Simulation summary

1. methylated amorphous SiO2 (a model of SiOCH), with 2.8 Si-CH3 and 1.4 OH per nm², tricarbonyl(1,3-cyclohexadiene)ruthenium adsorbed, 1.45 nm² cell, gas at 10 Pa: transition-state theory on r2SCAN+rVV10 (remark: not checked against measurements; one patch of a glass that a learned potential made; the slab may have a lower form) log10(equilibrium coverage) of the molecularly adsorbed species at 250 °C, as a fraction of sites and with reactions neglected -8.6
2. one Ag atom on a perfect GaS monolayer without a substrate, at the highest point of the minimum-energy path through the sheet: r2SCAN+rVV10 sheet deformation energy 3.46 eV
3. substrate-free HfO2 film with a thickness of 3 cation layers, cut parallel to the (001) plane of the polar Pca21 crystal, polar axis along c, clean surfaces: PBEsol on r2SCAN+rVV10 geometries (remark: not checked against measurements; includes the effect of the field from its faces' net charge; it may have no barrier to the lower form; only metastable) surface excess energy per unit area relative to the parent crystal, averaged over both sides 2.306 J m⁻², ΔE vs. bulk monoclinic (P21/c) 1316.9 meV per cation
4. beta-Ga2O3, Va_Ga, charge 0, spin 1/2, on the Ga site with 4 O at a mean 1.84 Å, about C1 symmetry, nucleus: Ga with 5 O at 1.87 to 2.08 Å, part of the defect, 3.19 Å from the atom with the most spin: HSE06 (remark: this charge is never the stable one; the isotropic part lacks core polarization) smallest-magnitude principal value of the ⁶⁹Ga hyperfine tensor -3.24 MHz, middle principal value of A(⁶⁹Ga) by magnitude -4.55 MHz, principal value of A(⁶⁹Ga) with the greatest magnitude -4.58 MHz
5. YCl3···Si2H6 precursor complex on the gas-phase silylation pathway to Y(SiH3)Cl2 + SiH3Cl, S = 0: ωB97X-D3(BJ) Y–Cl distance (bond broken in the reaction) 2.46 Å, Mayer bond order for the yttrium–chlorine bond that undergoes cleavage in the reaction 0.93, internuclear distance R(Si-Si) of the bond that undergoes scission 2.33 Å, Mayer bond order of the silicon–silicon bond that breaks during the reaction 0.91, Y–Si separation for the bond created by the reaction 3.31 Å, MBO of the Y–Si bond that forms in the reaction 0.13
6. NH2_ads → NH_ads + H_ads on silicon-terminated CoSi2(111): RPBE//rev-vdW-DF2 (remark: not checked against measurements) ΔE_rxn (species adsorbed separately) 0.80 eV
7. gas-phase reaction e + TaO(OH) → OH⁺ + TaO + 2e: ωB97M-V//ωB97X-D3(BJ) (remark: not checked against measurements; spin-contaminated) thermochemical threshold at 0 K 17.97 eV
8. amorphous oxide with a metal composition of In:Ga:Zn = 2:1:1, O atom (bonded to 2 In and 1 Ga; to 2 In and 2 Ga without the defect; 3.31 Å from the defect) at an O vacancy holding one H (charge -1; as H on metal; the missing O was bonded to 1 In, 1 Ga and 1 Zn; nearest metals Zn at 1.9 Å, In at 2.2 Å, Ga at 2.4 Å, Ga at 3.0 Å and Ga at 3.4 Å): r²SCAN (remark: such values missed their lab check; a learned potential made the glass; metals trap two of the electrons, and in HSE06 such forms are almost never as stable as charge +1; includes a lasting rearrangement of the glass) ¹⁷O NMR quadrupolar coupling parameter C_Q 3.96 MHz, EFG tensor asymmetry 0.88